Simulation summary

At the rev-vdW-DF2 level, the band of the bend of NH bonded to two Si (one mode per cell) at the reacting site after the step N-H* + Hf(OMe)4 → N-Hf(OMe)3* + MeOH on β-Si3N4(0001) with 6.0 NH2/nm² and 6.0 NH/nm² (slab model with a cell area of 1.5 nm²) (remark: such values missed their lab check in r2SCAN+rVV10; the product may have lower forms) shows a harmonic wavenumber of 1132 cm-1.
At the rev-vdW-DF2 level, the band of the Si-B stretch of B bonded to two Cl and Si (mixed with the symmetric B-Cl stretch of Cl bonded to B; one mode per cell) at the reacting site after the step Si-H* + BCl3 → Si-BCl2* + HCl on Si(100)-(2×1)-H phase with all dimers doubly occupied as H–Si–Si–H (slab model with a cell area of 1.2 nm²) (remark: the product may have lower forms) shows a harmonic wavenumber of 840 cm-1.
According to r2SCAN+rVV10, the band of the O-H stretch of hydrogen-bonded OH bonded to Si (the lower in wavenumber of 2 such; one mode per cell) at the reacting site after the step O-H* + Mo(NtBu)2(NMe2)2 → O-Mo(NtBu)2(NMe2)* + HNMe2 on α-cristobalite SiO2(101) with 4.9 single silanols per nm² (1.6 nm² cell) (remark: such values missed their lab check in r2SCAN+rVV10; the product may have lower forms) has a harmonic wavenumber of 3055 cm-1 and a harmonic wavenumber with D in place of H of 2237 cm-1.
At the r2SCAN+rVV10 level, the band of the Al-N stretch of N bonded to Al and two C (mixed with the motion of the slab's own bonds; one mode per cell) at the reacting site after the step SiMe3(NMe2) → SiMe3* + NMe2* on bare α-Al2O3(0001) slab (slab model with a cell area of 1.4 nm²) (remark: such values missed their lab check in r2SCAN+rVV10; the product may have lower forms) shows a harmonic wavenumber of 669 cm-1 and a harmonic wavenumber with D in place of H of 634 cm-1.
According to rev-vdW-DF2, the band of the rock of CH3 bonded to Si (the 3rd highest in wavenumber of 3 such; one mode per cell) at the reacting site after the step Si-H* + SiMe3(NMe2) → Si-SiMe3* + HNMe2 on (0001)-oriented SiC (4H polytype) with one hydrogen atom bonded to each uppermost silicon atom (slab model with a cell area of 1.0 nm²) (remark: the product may have lower forms) has a harmonic wavenumber of 675 cm-1.
At the r2SCAN+rVV10 level, the band of the rock of CH3 bonded to Si (mixed with the antisymmetric Si-C stretch of CH3 bonded to Si; the 3rd highest in wavenumber of 3 such; 3 modes per cell) at the reacting site after the step O-H* + SiMe3(NMe2) → O-SiMe3* + HNMe2 on hydroxylated m-HfO2(-111) with 2.3 terminal and 2.3 bridging OH groups per nm² (slab model with a cell area of 1.3 nm²) (remark: such values missed their lab check in r2SCAN+rVV10; the product may have lower forms) shows a harmonic wavenumber (intensity-weighted mean) of 682 cm-1 and a harmonic wavenumber with D in place of H of 558 cm-1.